Calculated properties

SnGa$_2$Nb$_5$ [Fmmm] | r²SCAN | Nb–Nb nearest-neighbor distance 2.49 Å | Ga–Ga nearest-neighbor distance 2.55 Å | nearest-neighbour bond length d(Nb–Ga) 2.69 Å | nearest-neighbour bond length d(Nb–Sn) 2.85 Å
Zn$_9$Ag$_2$Pd [P-1] | r²SCAN | occupation n_4d per Pd atom 9.6 | normalized first moment of the occupied Pd 4d projected density of states about E$_F$ -3.34 eV | occupation n_4d per Ag atom 9.8 | normalized first moment of the occupied Ag 4d projected density of states about E$_F$ -5.60 eV | occupation n_3d per Zn atom 10 | normalized first moment of the occupied Zn 3d projected density of states about E$_F$ -7.83 eV